DFT results

NiV2Se6 (C2/m) by r²SCAN+rVV10 → ε$_{2}$^inter(0.5 eV) 8.1, ε$_{2}$^inter(0.75 eV) 14, ε$_{2}$^inter(1 eV) 14, ε$_{2}$^inter(1.25 eV) 14, ε$_{2}$^inter(1.5 eV) 13, ε$_{2}$^inter(2 eV) 13
LaAgO3 (Pbcm) by r²SCAN → electron occupation of the 2p subshell per oxygen atom 4.8, centre of gravity of the occupied O 2p states with respect to the top of the valence band -1.83 eV
HfCrIn5 (P4/mmm) by r²SCAN → Hf-5d N(E$_{F}$) per eV per Hf atom 0.62, Cr-3d N(E$_{F}$) per eV per Cr atom 0.45, In-5s N(E$_{F}$) per eV per In atom 0.059, In-5p N(E$_{F}$) per eV per In atom 0.20
triclinic C$_{10}$H$_{7}$ClN$_{4}$ (No. 2) by r²SCAN with spin–orbit coupling → spin splitting of the valence band 0.00 meV, valence-band spin-splitting constant 0.00 eV Å, spin-splitting energy ΔE (CB) 0.00 meV, linear spin-splitting coefficient of the conduction band 0.00 eV Å
cubic MnCr$_{2}$Te$_{4}$ (No. 227) by r²SCAN with spin–orbit coupling → orbital moment per Mn atom (M ∥ a) 0.027 Bohr magnetons, orbital moment per Cr atom (M ∥ a) 0.015 Bohr magnetons, orbital moment per Te atom (M ∥ a) 0.012 Bohr magnetons
tetragonal RhPtCu$_{6}$ (No. 123) by r²SCAN → electron occupation of the 4d subshell per rhodium atom 8.6, occupied Rh 4d band centre relative to E$_{F}$ -2.13 eV, electron occupation of the 5d subshell per platinum atom 9.3, occupied Pt 5d band centre relative to E$_{F}$ -3.20 eV, electron occupation of the 3d subshell per copper atom 9.8, occupied Cu 3d band centre relative to E$_{F}$ -2.56 eV
rhombohedral NiTi$_{3}$Te$_{6}$ (No. 148) by r²SCAN → average QTAIM charge of Ni 0.27 e, average QTAIM charge of Ti 1.45 e, average QTAIM charge of Te -0.77 e
orthorhombic BiMoO$_{4}$ (No. 63) by HSE06 → magnitude of the largest Mo magnetic moment within atomic spheres 0.15 Bohr magnetons
hexagonal Fe$_{3}$Al$_{2}$Ge (No. 194) by r²SCAN (remark: metallic, and in good metals electrons carry most of the heat) → K/μ 1.90, longitudinal wave speed c$_{L}$ 6.26 km/s, transverse acoustic velocity 3.48 km/s, Debye sound velocity v$_{D}$ 3.88 km/s, Debye temperature θ$_{D}$ 490 K, minimum lattice thermal conductivity 1.3 W/(m·K)
orthorhombic LiSrPaSe$_{4}$ (No. 74) by r²SCAN+rVV10 → shortest Pa–Se distance 2.67 Å, shortest Li–Se distance 2.71 Å, shortest Sr–Se distance 2.98 Å
trigonal CsNaPuF$_{6}$ (No. 163) by r²SCAN+U → E$_{VBM}$ − E$_{VBM}$(opposite spin) 2.06 eV, opposite-spin conduction band edge above the CBM 0.98 eV
monoclinic C$_{14}$H$_{11}$N$_{3}$S (No. 5) by r²SCAN+rVV10 → average volume per atom 9.9 Å^3/atom